1. the gas-phase dissociation Rh(allyl)(CO)2⁺ → Rh(CO)2 + allyl⁺: ωB97M-V//ωB97X-D3(BJ) (remark: not checked against measurements) reaction energy for dissociation at 0 K 3.57 eV
2. SOBr⁺ → SO⁺ + Br (gas phase): ωB97M-V//ωB97X-D3(BJ) (remark: not checked against measurements) reaction energy for dissociation at 0 K 2.65 eV
3. gas-phase dissociation Rh(acac)(C4H6)⁻ → Rh(C4H6) + acac⁻, acac: acetylacetonato, ligand: butadiene: ωB97M-V//ωB97X-D3(BJ) (remark: not checked against measurements) reaction energy for dissociation at 0 K 1.81 eV
4. gas-phase dissociation SnHEt⁺ → SnEt⁺ + H: ωB97M-V//ωB97X-D3(BJ) (remark: not checked against measurements) reaction energy for dissociation at 0 K 1.42 eV
5. the gas-phase dissociation SiH2Ph⁺ → SiHPh⁺ + H: ωB97M-V//ωB97X-D3(BJ) (remark: not checked against measurements) reaction energy for dissociation at 0 K 3.91 eV
6. I⁻ + AsI$_{2}$ dissociation channel of isolated AsI$_{3}$⁻: ωB97M-V//ωB97X-D3(BJ) (remark: not checked against measurements) reaction energy for dissociation at 0 K 1.07 eV
7. the gas-phase dissociation Cu(nacnac)(PH3)⁺ → Cu(PH3)⁺ + nacnac, nacnac: N,N'-dimethyl-2,4-pentanediiminato: ωB97M-V//ωB97X-D3(BJ) (remark: not checked against measurements) reaction energy for dissociation at 0 K 3.60 eV
8. gas-phase dissociation SbCl2(OEt)⁻ → SbCl(OEt)⁻ + Cl: ωB97M-V//ωB97X-D3(BJ) (remark: not checked against measurements) reaction energy for dissociation at 0 K 3.50 eV
9. gas-phase dissociation B(OiPr)2⁺ → B(OiPr) + OiPr⁺ (rearranged): ωB97M-V//ωB97X-D3(BJ) (remark: not checked against measurements) reaction energy for dissociation at 0 K 3.73 eV
10. gas-phase dissociation ZnH(OMe)⁻ → Zn(OMe) + H⁻: ωB97M-V//ωB97X-D3(BJ) (remark: not checked against measurements; the ion is at best metastable) reaction energy for dissociation at 0 K 2.61 eV
11. gas-phase dissociation FeCpH(CO)⁻ → FeCp(CO) + H⁻: ωB97M-V//ωB97X-D3(BJ) (remark: not checked against measurements) reaction energy for dissociation at 0 K 2.51 eV
12. the gas-phase dissociation ZrHF⁺ → ZrF⁺ + H: ωB97M-V//ωB97X-D3(BJ) (remark: not checked against measurements) reaction energy for dissociation at 0 K 2.77 eV
13. W(NH$_{2}$)$_{2}$⁺ → NH$_{2}$⁺ + W(NH$_{2}$) (gas phase): ωB97M-V//ωB97X-D3(BJ) (remark: not checked against measurements; a ground state's spin is unsure) reaction energy for dissociation at 0 K 8.48 eV
14. MnI(CO)$_{3}$⁺ → CO⁺ + MnI(CO)$_{2}$ (gas phase): ωB97M-V//ωB97X-D3(BJ) (remark: not checked against measurements; far from the other functionals) reaction energy for dissociation at 0 K 8.01 eV
15. gas-phase dissociation SH(NEt2)⁺ → SH⁺ + NEt2: ωB97M-V//ωB97X-D3(BJ) (remark: not checked against measurements) reaction energy for dissociation at 0 K 5.34 eV
16. dissociation of NbI⁻ into Nb and I⁻ in the gas phase: ωB97M-V//ωB97X-D3(BJ) (remark: not checked against measurements; a ground state's spin is unsure) reaction energy for dissociation at 0 K 1.43 eV
17. the gas-phase dissociation RuMeF3⁻ → RuF3 + CH3⁻: ωB97M-V//ωB97X-D3(BJ) (remark: not checked against measurements) reaction energy for dissociation at 0 K 5.14 eV
18. the gas-phase dissociation TeBr⁻ → Te + Br⁻: ωB97M-V//ωB97X-D3(BJ) (remark: not checked against measurements) reaction energy for dissociation at 0 K 1.24 eV
19. the gas-phase dissociation ReO3⁺ → ReO2⁺ + O: ωB97M-V//ωB97X-D3(BJ) (remark: not checked against measurements; a ground state's spin is unsure) reaction energy for dissociation at 0 K 4.96 eV
20. the gas-phase dissociation GeCl3(acac)⁺ (rearranged) → GeCl3⁺ + acac, acac: acetylacetonato: ωB97M-V//ωB97X-D3(BJ) (remark: not checked against measurements) reaction energy for dissociation at 0 K 2.54 eV
21. WF⁻ + F dissociation channel of isolated WF$_{2}$⁻: ωB97M-V//ωB97X-D3(BJ) (remark: not checked against measurements; a ground state's spin is unsure) reaction energy for dissociation at 0 K 6.20 eV
22. gas-phase dissociation Rh(hfac)(CO)⁺ → Rh(hfac) + CO⁺, hfac: hexafluoroacetylacetonato: ωB97M-V//ωB97X-D3(BJ) (remark: not checked against measurements; a ground state's spin is unsure) reaction energy for dissociation at 0 K 7.72 eV
23. the gas-phase dissociation ZnMe(OH)⁻ → ZnMe⁻ + OH: ωB97M-V//ωB97X-D3(BJ) (remark: not checked against measurements; more diffuse functions might bind the anion more; the ion is at best metastable) reaction energy for dissociation at 0 K 3.29 eV
24. O⁻ + AlI dissociation channel of isolated AlOI⁻: ωB97M-V//ωB97X-D3(BJ) (remark: not checked against measurements) reaction energy for dissociation at 0 K 4.59 eV
25. gas-phase dissociation GeMeF2⁻ → GeF2⁻ + CH3: ωB97M-V//ωB97X-D3(BJ) (remark: not checked against measurements) reaction energy for dissociation at 0 K 2.76 eV
26. gas-phase dissociation TaF5(NCMe)⁺ (rearranged) → TaF5 + MeCN⁺, NCMe: acetonitrile: ωB97M-V//ωB97X-D3(BJ) (remark: not checked against measurements) reaction energy for dissociation at 0 K 0.99 eV
27. the gas-phase dissociation SeH(NHMe)⁻ (in loosely held pieces) → SeH⁻ + NHMe: ωB97M-V//ωB97X-D3(BJ) (remark: not checked against measurements) reaction energy for dissociation at 0 K 0.44 eV
28. the gas-phase dissociation CF3CH2OCF2CHF2⁺ → CHF2CF2OCH2 + CF3⁺, parent molecule: 1,1,2,2-tetrafluoroethyl 2,2,2-trifluoroethyl ether: ωB97M-V//ωB97X-D3(BJ) (remark: not checked against measurements) reaction energy for dissociation at 0 K 1.98 eV
29. gas-phase dissociation GeF4(NCMe)⁺ (in loosely held pieces) → GeF4 + MeCN⁺, NCMe: acetonitrile: ωB97M-V//ωB97X-D3(BJ) (remark: not checked against measurements) reaction energy for dissociation at 0 K 0.36 eV
30. gas-phase dissociation InH2(hmds)⁺ → InH(hmds)⁺ + H, hmds: bis(trimethylsilyl)amido: ωB97M-V//ωB97X-D3(BJ) (remark: not checked against measurements) reaction energy for dissociation at 0 K 1.19 eV
31. gas-phase dissociation AlMe2(acac)⁻ → AlMe(acac)⁻ + CH3, acac: acetylacetonato: ωB97M-V//ωB97X-D3(BJ) (remark: not checked against measurements; a ground state's spin is unsure) reaction energy for dissociation at 0 K 3.79 eV
32. gas-phase dissociation Ga(allyl)Me⁻ → Ga(allyl) + CH3⁻: ωB97M-V//ωB97X-D3(BJ) (remark: not checked against measurements) reaction energy for dissociation at 0 K 2.41 eV